First-principles data

Calculations on Cd2PbS3 [I4/mmm, No. 139] with SevenNet-l3i5 (machine-learned potential) yield a bulk modulus of 63 GPa.
With DFT (r2SCAN), we obtain for Ba6NiZn [P-31c, No. 163] a bulk modulus of 11 GPa.
With DFT (r2SCAN), we obtain for Al4As4InSb [I-4m2, No. 119] a bulk modulus of 68 GPa.
Calculations on Hf2Ni4ZnAl [P-3m1] with DFT (r2SCAN) yield a bulk modulus of 168 GPa.
With PET-OMat-S (machine-learned potential), we obtain for La8NP3S3 [R-3m, No. 166] a bulk modulus of 69 GPa.
With HSE12+SOC, we obtain for AgBaCuSe2 [Cmme, No. 67] (remark: doubtful: the cell is unstable against strain in DFT) a bulk modulus of 46 GPa.
With SevenNet-l3i5 (machine-learned potential), we obtain for O3PbZn [R32, No. 155] a bulk modulus of 126 GPa.
Calculations on SrTe3 [P-421m, No. 113] with MACE-MPA-0 (machine-learned potential) yield a bulk modulus of 30 GPa.
With EAM (force field), we obtain for CoFePd2 [Pmmm, No. 47] a bulk modulus of 186 GPa.
Calculations on CdSnTe2 [P4/mmm, No. 123] with GAM yield a bulk modulus of 31 GPa.
Calculations on Nb2TaW5 [Amm2, No. 38] with PET-MAD-S 1.6 (machine-learned potential) yield a bulk modulus of 188 GPa.
With DFT (PBEsol), we obtain for AgHfNb [I4mm, No. 107] a bulk modulus of 137 GPa.
Calculations on Cs3I4Rb [Im-3m, No. 229] with DFT (PBEsol) yield a bulk modulus of 13 GPa.
Calculations on LuOPV [Pmma, No. 51] with SevenNet-l3i5 (machine-learned potential) yield a bulk modulus of 110 GPa.
Calculations on As2Sb2Te3 [R-3m, No. 166] with r2SCAN+rVV10 yield a bulk modulus of 42 GPa.
With PET-OMat-S (machine-learned potential), we obtain for Al3CdIn4La4Mg4 [P-43m, No. 215] a bulk modulus of 48 GPa.
Calculations on CuFeTa2 [P4/mmm, No. 123] with DFT (PBEsol) yield a bulk modulus of 220 GPa.